First-principles data

[r2SCAN ΔSCF on r2SCAN+rVV10 geometries] hydroxylated hexagonal La2O3(0001), with 10.0 OH per nm², F atom (in F5W; bonded to W, and to 2 La of the surface) of the adsorbed product of the step O-H* + WF6 → O-WF5* + HF, coverage 0.83 per nm² (remark: not checked against measurements; one of several forms of this termination; the surface is metastable, as it has a lower form; the product may have lower forms): initial-state contribution to the F 1s core-level shift relative to F bonded to W in gas-phase WF₆ = -4.10 eV